Simulation summary

[DFT-r2SCAN] ZnCd2Hg3Te6 in P3m1: enthalpy of formation = -0.37 eV per atom